| compound | space group | case | method | result |
|---|---|---|---|---|
| NaBa2WO4N | P4mm | - | the Bethe-Salpeter equation (on r2SCAN's bands) | lowest singlet exciton binding energy from the Bethe–Salpeter equation 0.282 eV; ΔE_ST 5.1 meV; energy of the first non-dark singlet exciton relative to the lowest singlet 0.000 meV |
| Ta2As | P4/nmm | - | r2SCAN+rVV10 | magnetization M 0.00 Bohr magnetons per atom |
| LaZn3Sb3 | R-3 | - | HSEsol | volume per atom 26.5 A^3/atom |
| Mg2TiO3 | P-1 | - | DFT (r2SCAN) | volume per atom 9.8 A^3/atom |
| AlC2P | I-42d | - | DFT (r2SCAN) | magnetization M 0.00 Bohr magnetons per atom |
| (10-11) Sc2TiC3 surface | P-3m1 | - | DFT (r2SCAN) | surface energy γ 0.62 J m⁻² |
| CrGeMoO6 | P42nm | temperature: 300 | r2SCAN+U | r2SCAN+U BTE 4ph share of heat-carrying phonon scattering at T = 300 K 2.5 %; phonon mean free path at 50% cumulative lattice thermal conductivity at 300 K (BTE, r2SCAN+U) 112.8 nm; enhancement of lattice thermal conductivity by isotopic purification at 300 K (r2SCAN+U) 3.2 % |
| CaNbO3 | Pnma | - | r2SCAN+rVV10 | ΔE_f -3.12 eV atom⁻¹ |
| Ca4MgAl10C10 | C2/m | - | r2SCANh | ΔE_f -0.32 eV atom⁻¹ |
| Ta2W2B | Cmcm | - | DFT (r2SCAN) | magnetization M 0.00 Bohr magnetons per atom |
| MgTaVRhIr2Sb3 | Cm | - | DFT (r2SCAN) | density 10.57 g/cc; E_compound − E_competing phases 18 meV atom⁻¹; cohesion energy 5.22 eV atom⁻¹ |
| Bi2MnO4 | P21/c | - | r2SCAN+U | K_0 36 GPa |
| Pt2ThSe4 | P42/mmc | - | r2SCAN with the gap of HSE06, with independent particles | k (film, λ = 248 nm) 1.93; film n at 248 nm 2.57 |
| Ag2GaVO2(AsO4)2 | Pna21 | (100) surface | r2SCAN+rVV10 | surface energy γ 0.67 J m⁻² |
| Zr3TiO8 | I-42m | - | hybrid DFT (HSE06) | static ε_r 37.0 |
| NaAl4W3Re4O27 | P21 | (100) surface | DFT (r2SCAN) | surface energy γ 1.02 J m⁻² |
| Li4Au2InSn | R3m | - | DFT (r2SCAN) | magnetization M 0.00 Bohr magnetons per atom |
| TaAs4 | C2/c | - | r2SCAN+rVV10 | median-to-maximum ratio of the plasma frequencies along the three principal axes 0.96; planar-surface α_s 51 %; visible light transmittance of a film 10 nm thick 26 %; localised surface plasmon Q factor (−ε_1/ε_2) for 633 nm light 0.00; reflectivity at 633 nm 47 %; reflectance contrast between polarisations at 633 nm 4 points |
| Rh2B | P42/mnm | - | hybrid DFT (HSE06) | density 9.93 g/cc; E_compound − E_competing phases 152 meV atom⁻¹ |
| (010) Au2SbAsTe2 surface | P21/c | - | DFT (r2SCAN) | surface energy γ 0.23 J m⁻² |
| InS4 | I-4 | - | time-dependent r2SCAN | main EELS peak energy (TDDFT) 16.6 eV |
| NiSb2 | Pnnm | double counting: fixed, kelvin: 600, wavelength: 633 | r2SCAN+DMFT at 600 K with no U on the anions and a fixed double counting, paramagnetic, from the conductivity under 0.5 eV | ħω_p (DMFT, σ(ω) integrated from 0 to 0.5 eV) 5.20 eV |
| TiNbRu2 | Fm-3m | - | DFT (r2SCAN) | K_0 240 GPa |
| Sc4As2Se3 | C2/m | spin polarization neglected | DFT (r2SCAN) | K_0 68 GPa |